1. La2W3O12 in Pbcn: HSE magnetic moment per atom 0.00 Bohr magnetons per atom
2. AuCuF5 in P-1: r²SCAN magnetic moment per atom 0.00 Bohr magnetons per atom
3. Sr6ScAlB6O18 in R-3: r²SCAN magnetic moment per atom 0.00 Bohr magnetons per atom
4. SnGe in F-43m: r2SCAN+rVV10 magnetic moment per atom 0.00 Bohr magnetons per atom